DFT results

| Crystal | System | Theory | Nearest nonbonded approach of adsorbate Zr to surface C [Å] | Maximum adsorption-induced Zr–Cl bond length change [Å] |
|---|---|---|---|---|
| ZrCl4 adsorbed on a free sheet of graphene | coverage 0.77 per nm², intact | r2SCAN+rVV10 | 4.07 | 0.003 |